Simulation summary

TaTi5C4Si2 (space group P3m1) by DFT (r2SCAN) → density of states within about 0.4 eV of the Fermi level 0.291 states/eV per atom
Nb2TaN3 (space group P-6m2), N_{i}[0], 24-atom cell, μ_i = μ_i(pure element) by DFT (PBE) (remark: doubtful: it includes the strain energy of another functional's geometry) → formation energy 5.4 eV
ordered In0.2Ga0.8P0.6As0.4 (space group R3m) by DFT (PBE) → lattice constant a 4.021 Å, lattice constant c 49.53 Å, density 4.572 g/cm³, mean distance to the nearest neighbour 2.440 Å, shortest distance between two atoms 2.389 Å
ordered Zr0.5Ti0.5N (space group R-3m), V_{Ti}[0], 32-site supercell by DFT (PBEsol) → density of states within about 0.4 eV of the Fermi level 0.329 states/eV per atom